Calculated properties

## the reaction Ru(PhEt)(chd)* → Ru(cyclo[C(CHCH3)CHCHCHCHCH])(chd)* + H* on Ru(0001) precovered with 7.5 O per nm², 1.59 nm² cell, PhEt: ethylbenzene, chd: 1,3-cyclohexadiene
rev-vdW-DF2 results
C-H separation at the saddle point for the dissociating bond: 1.49 angstrom
imaginary frequency of the transition state (magnitude, rigid slab): 851 cm^-1
net adsorbate charge at the transition state from Bader analysis: 0.14 e
ZPE correction to the forward barrier: -0.11 eV